First-principles data

[PBEsol+D3(BJ)] CaMg2LaAg4 (space group R-3m, rhombohedral), neutral lanthanum-site vacancy, periodic cell with 32 atoms: electronic DOS in a window of about ±0.4 eV centered on the Fermi energy = 0.541 states/eV per atom
[HSE] Ta3Nb5N12 (space group Pm, monoclinic) (remark: doubtful: the cells may differ in a second way, such as a distortion that only some of them made, so their differences needn't come from the stated change): electronic DOS in a window of about ±0.4 eV centered on the Fermi energy = 0.144 states/eV per atom
[GAM] ZrTi2InB (space group P2/m, monoclinic), niobium substitutional on zirconium, 1/6 substitution: electronic DOS in a window of about ±0.4 eV centered on the Fermi energy = 0.656 states/eV per atom
[GGA-PBEsol] HfNbTi3C5 (space group R3m, rhombohedral), neutral hydrogen in an interstitial position, periodic cell with 40 atoms: electronic DOS in a window of about ±0.4 eV centered on the Fermi energy = 0.232 states/eV per atom
[r²SCAN] L12 Pt3In (space group Pm-3m, cubic), arsenic substitutional on indium, 25% As doping: electronic DOS in a window of about ±0.4 eV centered on the Fermi energy = 0.551 states/eV per atom
[r²SCAN] TiV8Mo3 (space group P3m1), Mn substituting for V (site 1 of 4), 1 in 24: electronic DOS in a window of about ±0.4 eV centered on the Fermi energy = 0.711 states/eV per atom
[GGA-PBEsol] CaRu2As2 (space group I4/mmm, tetragonal), antimony substitutional on arsenic, 1/10 substitution: electronic DOS in a window of about ±0.4 eV centered on the Fermi energy = 0.357 states/eV per atom
[GGA-PBEsol] La2Pd4Ga3Al (space group P-4m2, tetragonal): electronic DOS in a window of about ±0.4 eV centered on the Fermi energy = 0.694 states/eV per atom
[mBEEF] Ca2LaSe3 (space group P-3m1, trigonal), phosphorus substitutional on selenium (next to 3 Ca and 3 La), 1/12 substitution: electronic DOS in a window of about ±0.4 eV centered on the Fermi energy = 0.300 states/eV per atom
[HSE] Sc2HfIr9 (space group P4/mmm, tetragonal), copper substitutional on iridium (site 1 of 4), 1/18 substitution: electronic DOS in a window of about ±0.4 eV centered on the Fermi energy = 0.639 states/eV per atom
[OFR2] TiRhCo2 (space group P4/mmm), neutral Ti-on-Rh antisite, 32-atom cell: electronic DOS in a window of about ±0.4 eV centered on the Fermi energy = 1.196 states/eV per atom
[HSE] Ta5Si3N (space group P63/mcm), neutral Ta vacancy (8-fold site), 36-atom cell: electronic DOS in a window of about ±0.4 eV centered on the Fermi energy = 0.310 states/eV per atom
[GGA-PBEsol] InAl2C (space group P6_3/mmc, hexagonal), gallium substitutional on indium, 1/8 substitution: electronic DOS in a window of about ±0.4 eV centered on the Fermi energy = 0.181 states/eV per atom
[LDA] Y2RhAl8 (space group P4/mmm, tetragonal), zinc substitutional on aluminum (site 3 of 3), 12.5% Zn doping: electronic DOS in a window of about ±0.4 eV centered on the Fermi energy = 0.289 states/eV per atom
[r²SCAN] ZrCu2Ga (space group P6_3/mmc, hexagonal): electronic DOS in a window of about ±0.4 eV centered on the Fermi energy = 0.408 states/eV per atom
[r²SCAN] cubic Laves phase UAl2, strontium substitutional on uranium, 1/8 substitution: electronic DOS in a window of about ±0.4 eV centered on the Fermi energy = 0.943 states/eV per atom, spin polarization P close to the Fermi level = 48.04 %, largest atomic spin magnetic moment = 2.740 μB